Within PBEsol+DMFT, ZrTi2SnS8 in P3m1 is found to have a largest local d moment surviving at long times in the paramagnet of 0.000 μB and a largest instantaneous d-shell magnetic moment of 1.420 μB.
Within PBEsol+DMFT, perovskite AlTi3N (+1.2% uniaxial deformation along [001]) is found to have a largest local d moment surviving at long times in the paramagnet of 0.220 μB, a largest instantaneous d-shell magnetic moment of 1.613 μB and a quasiparticle mass enhancement factor m*/mb of 1.259.
Within PBEsol+DMFT, tetragonal Ga4CoMn3Y2 in P-4m2, No. 115 (lattice fixed to that of Y2Mn3CoSi4) is found to have a largest local d moment surviving at long times in the paramagnet of 2.684 μB and a largest instantaneous d-shell magnetic moment of 3.081 μB.
orthorhombic V2NbP in Cmcm, No. 63 (under biaxial strain of -2% in the (001) plane) was studied in PBEsol+DMFT, where its largest local d moment surviving at long times in the paramagnet equals 0.120 μB, its largest instantaneous d-shell magnetic moment equals 1.831 μB and its quasiparticle mass enhancement factor m*/mb equals 1.215.
L12 Co3Ta in Pm-3m, No. 221 ([001], [110] shear strain component = +2.25%) was studied in PBEsol+DMFT, where its largest local d moment surviving at long times in the paramagnet equals 0.211 μB, its largest instantaneous d-shell magnetic moment equals 1.439 μB and its quasiparticle mass enhancement factor m*/mb equals 1.483.
tetragonal AgCo6Ni in P4/mmm, No. 123 (at 6 gigapascals) was studied in PBEsol+DMFT, where its largest local d moment surviving at long times in the paramagnet equals 1.315 μB, its largest instantaneous d-shell magnetic moment equals 1.762 μB and its quasiparticle mass enhancement factor m*/mb equals 3.171.
Within PBEsol+DMFT, trigonal Al2Fe7 in P-3m1, No. 164 is found to have a largest local d moment surviving at long times in the paramagnet of 2.220 μB and a largest instantaneous d-shell magnetic moment of 2.540 μB.
Within PBEsol+DMFT, ScMnIr4 in F-43m (on the lattice of ScMnNi4) is found to have a largest local d moment surviving at long times in the paramagnet of 3.657 μB and a largest instantaneous d-shell magnetic moment of 3.791 μB.
trigonal PtNbHfS6 in P3m1, No. 156 was studied in PBEsol+DMFT, where its largest local d moment surviving at long times in the paramagnet equals 0.229 μB, its largest instantaneous d-shell magnetic moment equals 1.682 μB and its quasiparticle mass enhancement factor m*/mb equals 1.163.
Within PBEsol+DMFT, tetragonal PtIrCo6 in P4/mmm, No. 123 is found to have a largest local d moment surviving at long times in the paramagnet of 1.125 μB, a largest instantaneous d-shell magnetic moment of 1.730 μB and a quasiparticle mass enhancement factor m*/mb of 2.310.
Within PBEsol+DMFT, Ni3GeS4 in Amm2 is found to have a largest local d moment surviving at long times in the paramagnet of 0.310 μB, a largest instantaneous d-shell magnetic moment of 1.083 μB and a quasiparticle mass enhancement factor m*/mb of 1.826.
YFeB in P4/nmm (+1% biaxial strain in the (001) plane) was studied in PBEsol+DMFT, where its largest local d moment surviving at long times in the paramagnet equals 0.393 μB, its largest instantaneous d-shell magnetic moment equals 1.747 μB and its quasiparticle mass enhancement factor m*/mb equals 1.307.
cubic OsMn2Si in F-43m, No. 216 was studied in PBEsol+DMFT, where its largest local d moment surviving at long times in the paramagnet equals 2.484 μB and its largest instantaneous d-shell magnetic moment equals 2.865 μB.
orthorhombic MoZr2Ge6 in C222, No. 21 was studied in PBEsol+DMFT, where its largest local d moment surviving at long times in the paramagnet equals 0.085 μB, its largest instantaneous d-shell magnetic moment equals 1.768 μB and its quasiparticle mass enhancement factor m*/mb equals 1.042.
C12H12Br4CuN2 in P-1 was studied in PBEsol+DMFT, where its largest local d moment surviving at long times in the paramagnet equals 0.215 μB and its largest instantaneous d-shell magnetic moment equals 0.555 μB.
Within PBEsol+DMFT, tetragonal AgFe8 in I4/mmm, No. 139 is found to have a largest local d moment surviving at long times in the paramagnet of 2.108 μB and a largest instantaneous d-shell magnetic moment of 2.524 μB.
tetragonal Cu4Pt5Mo in P4/mmm, No. 123 was studied in PBEsol+DMFT, where its largest local d moment surviving at long times in the paramagnet equals 0.139 μB, its largest instantaneous d-shell magnetic moment equals 1.775 μB and its quasiparticle mass enhancement factor m*/mb equals 1.025.
orthorhombic Ni2RhCr in F222, No. 22 was studied in PBEsol+DMFT, where its largest local d moment surviving at long times in the paramagnet equals 1.728 μB, its largest instantaneous d-shell magnetic moment equals 2.686 μB and its quasiparticle mass enhancement factor m*/mb equals 2.471.
orthorhombic FeCaSi2 in Cmcm, No. 63 was studied in PBEsol+DMFT, where its largest local d moment surviving at long times in the paramagnet equals 0.770 μB, its largest instantaneous d-shell magnetic moment equals 1.819 μB and its quasiparticle mass enhancement factor m*/mb equals 1.749.
tetragonal Pd3Ni4 in I4/mmm, No. 139 was studied in PBEsol+DMFT, where its largest local d moment surviving at long times in the paramagnet equals 0.528 μB, its largest instantaneous d-shell magnetic moment equals 1.057 μB and its quasiparticle mass enhancement factor m*/mb equals 2.598.
tetragonal Al4Ni2CoZr in P4/mmm, No. 123 was studied in PBEsol+DMFT, where its largest local d moment surviving at long times in the paramagnet equals 0.479 μB, its largest instantaneous d-shell magnetic moment equals 1.544 μB and its quasiparticle mass enhancement factor m*/mb equals 1.348.
tetragonal Bi2ZnNi9 in P4/mmm, No. 123 was studied in PBEsol+DMFT, where its largest local d moment surviving at long times in the paramagnet equals 0.292 μB, its largest instantaneous d-shell magnetic moment equals 1.008 μB and its quasiparticle mass enhancement factor m*/mb equals 1.858.
FeNi2Te4 in C2/m (+1% biaxial strain in the (100) plane) was studied in PBEsol+DMFT, where its largest local d moment surviving at long times in the paramagnet equals 0.630 μB, its largest instantaneous d-shell magnetic moment equals 1.773 μB and its quasiparticle mass enhancement factor m*/mb equals 1.468.
tetragonal Al2CoPt2 in I4/mmm, No. 139 (lattice fixed to that of Ru2CoAl2) was studied in PBEsol+DMFT, where its largest local d moment surviving at long times in the paramagnet equals 1.584 μB, its largest instantaneous d-shell magnetic moment equals 1.841 μB and its quasiparticle mass enhancement factor m*/mb equals 5.751.